Compound	Method	Remark	Result
elementary step CHNH₂* + * → CHNH* + H* on Ru(0001)	harmonic transition-state theory on optB88-vdW//rev-vdW-DF2	the same calculation in rev-vdW-DF2 missed its lab check on barriers	log10 k_f(200 °C) in s⁻¹ 3.4; log10 k_f(300 °C) in s⁻¹ 5.2; log10 k_f(400 °C) in s⁻¹ 6.4; log10 k_b (s⁻¹ per site, unit coverages) at 300 °C 0.3
step in which adsorbed CH₃NC and adsorbed O react to give adsorbed CH₂NC and adsorbed OH on W(110)	harmonic transition-state theory on RPBE//rev-vdW-DF2	-	log10 of the forward rate constant in s⁻¹ at 200 °C, per site at unit coverages -5.8; log10 of the forward rate constant in s⁻¹ at 300 °C, per site at unit coverages -2.6; log10 of the forward rate constant in s⁻¹ at 400 °C, per site at unit coverages -0.4; log10 k_b (s⁻¹ per site, unit coverages) at 300 °C 10.4
elementary step CH₃CHOH* + * → CH₃COH* + H* on Rh(111)	harmonic transition-state theory on rev-vdW-DF2	this method missed its lab check on barriers	log10 k_f(200 °C) in s⁻¹ 10.2; log10 k_f(300 °C) in s⁻¹ 10.6; log10 k_f(400 °C) in s⁻¹ 11.0; log10 k_b (s⁻¹ per site, unit coverages) at 300 °C 5.5
loss of iodine from SiI₂N(C(CH₃)(NCH₃))(CH₃)* to yield SiIN(C(CH₃)(NCH₃))(CH₃)* and I* on the Si-terminated (011) facet of IrSi (Miller indices for a unit cell with b < a < c)	harmonic transition-state theory on rev-vdW-DF2	this method missed its lab check on barriers; no saddle, as the path falls straight to the products	log10 k_f(200 °C) in s⁻¹ 11.2; log10 k_f(300 °C) in s⁻¹ 11.3; log10 k_f(400 °C) in s⁻¹ 11.4; log10 k_b (s⁻¹ per site, unit coverages) at 300 °C 4.6
reaction Al(N(CH3)2)2(Cp)* → Al(N(CH3)2)2* + (Cp)* on Al-terminated Al3Ta(110)	harmonic transition-state theory on r2SCAN+rVV10//rev-vdW-DF2	the same calculation in rev-vdW-DF2 missed its lab check on barriers; the barrier may be too low, as DFT didn't follow the whole path	log10 k_f(200 °C) in s⁻¹ 0.4; log10 k_f(300 °C) in s⁻¹ 2.6; log10 k_f(400 °C) in s⁻¹ 4.2; log10 k_b (s⁻¹ per site, unit coverages) at 300 °C 2.3; log10 of the fraction of gas-phase collisions with the surface that lead to reaction at 300 °C 0.0
elementary step Mo(NH₃)Br₃* → Mo(HBr)(NH₂)Br₂* on β-Mo₂N(001) with Mo/N termination	harmonic transition-state theory on rev-vdW-DF2	this method missed its lab check on barriers; the barrier may be far too high, as the path may not begin at the reactant's lowest pose; only an estimate, as no saddle converged	log10 k_f(200 °C) in s⁻¹ -0.2; log10 k_f(300 °C) in s⁻¹ 2.3; log10 k_f(400 °C) in s⁻¹ 4.1; log10 of the reverse rate constant in s⁻¹ at 300 °C 11.3
the reaction OC(O)CFO* → CFC(O)O* + O* on Cu(111)	harmonic transition-state theory on rev-vdW-DF2	this method missed its lab check on barriers	log10 k_f(200 °C) in s⁻¹ -13.0; log10 k_f(300 °C) in s⁻¹ -8.7; log10 k_f(400 °C) in s⁻¹ -5.7; log10 k_b (s⁻¹ per site, unit coverages) at 300 °C 7.7
the reaction CH3C(CH3)N* → CH3C(CH2)N* + H* on Si-terminated TaSi2(10-12)	harmonic transition-state theory on optB88-vdW//rev-vdW-DF2	the same calculation in rev-vdW-DF2 missed its lab check on barriers	log10 k_f(200 °C) in s⁻¹ 1.8; log10 k_f(300 °C) in s⁻¹ 3.6; log10 k_f(400 °C) in s⁻¹ 4.9
the reaction Ta((CH3)3CN)(N(CH3)2)3(NH2)* → Ta((CH3)3CN)(N(CH3)2)3(NH)* + H* on N-terminated ε-TaN(10-11)	harmonic transition-state theory on RPBE//rev-vdW-DF2	-	log10 k_f(200 °C) in s⁻¹ 6.3; log10 k_f(300 °C) in s⁻¹ 7.5; log10 k_f(400 °C) in s⁻¹ 8.4; log10 k_b (s⁻¹ per site, unit coverages) at 300 °C -3.3
reaction Al(C2H5)(MeCp)* → Al(C2H5)* + (MeCp)* on Al/Sc-terminated Al3Sc(111)	harmonic transition-state theory on optB88-vdW//rev-vdW-DF2	the same calculation in rev-vdW-DF2 missed its lab check on barriers	log10 k_f(200 °C) in s⁻¹ 11.0; log10 k_f(300 °C) in s⁻¹ 11.2; log10 k_f(400 °C) in s⁻¹ 11.3; log10 k_b (s⁻¹ per site, unit coverages) at 300 °C 4.8
reaction Ru(CH2C(CH)CH2)* → Ru* + CH2C(CH)CH2* on Ru/Si-terminated CsCl-type RuSi(110)	harmonic transition-state theory on rev-vdW-DF2	this method missed its lab check on barriers	log10 k_f(200 °C) in s⁻¹ -3.3; log10 k_f(300 °C) in s⁻¹ -0.5; log10 k_f(400 °C) in s⁻¹ 1.5; log10 k_b (s⁻¹ per site, unit coverages) at 300 °C 9.8
CH₃CH(CH₃)N* → CH₃C(CH₃)N* + H* on Al/Ni-terminated NiAl(110)	harmonic transition-state theory on RPBE//rev-vdW-DF2	-	log10 k_f(200 °C) in s⁻¹ 3.7; log10 k_f(300 °C) in s⁻¹ 5.3; log10 k_f(400 °C) in s⁻¹ 6.4; log10 k_b (s⁻¹ per site, unit coverages) at 300 °C 7.6
elementary step BHBr₂* + * → BHBr* + Br* on Mo(111)	harmonic transition-state theory on rev-vdW-DF2	this method missed its lab check on barriers; a reactant or product has no intact minimum; further bonds break past the saddle	log10 k_f(200 °C) in s⁻¹ 12.4; log10 k_f(300 °C) in s⁻¹ 12.4; log10 k_f(400 °C) in s⁻¹ 12.5; log10 of the fraction of gas-phase collisions with the surface that lead to reaction at 300 °C 0.0
NH₂* + O* → NH* + OH* on Al-terminated RuAl(100)	harmonic transition-state theory on RPBE//rev-vdW-DF2	a lower minimum lies just before the saddle	log10 of the forward rate constant in s⁻¹ at 200 °C, per site at unit coverages 5.3; log10 of the forward rate constant in s⁻¹ at 300 °C, per site at unit coverages 6.7; log10 of the forward rate constant in s⁻¹ at 400 °C, per site at unit coverages 7.7
splitting of chemisorbed CH₃NH into adsorbed CH₂NH and a hydrogen adatom on Al-terminated Al₃Ti(110)	harmonic transition-state theory on optB88-vdW//rev-vdW-DF2	the same calculation in rev-vdW-DF2 missed its lab check on barriers	log10 k_f(200 °C) in s⁻¹ -1.8; log10 k_f(300 °C) in s⁻¹ 0.7; log10 k_f(400 °C) in s⁻¹ 2.4; log10 k_b (s⁻¹ per site, unit coverages) at 300 °C 7.2
step in which adsorbed CH₂CHC(O)CHCCHC and adsorbed O react to give adsorbed CHCHC(O)CHCCHC and adsorbed OH on Ni(111)	harmonic transition-state theory on RPBE//rev-vdW-DF2	-	log10 of the forward rate constant in s⁻¹ at 200 °C, per site at unit coverages -2.4; log10 of the forward rate constant in s⁻¹ at 300 °C, per site at unit coverages 0.3; log10 of the forward rate constant in s⁻¹ at 400 °C, per site at unit coverages 2.2; log10 k_b (s⁻¹ per site, unit coverages) at 300 °C 3.1